DFT results

B1WC run on Pt₂IBr₂Cl₃ (#9) (remark: doubtful: it includes the strain energy of another functional's geometry) finished: excess enthalpy over a mechanical mixture of C2/c PtI₂Br and C2/c PtBrCl₂ = 1.688 meV per atom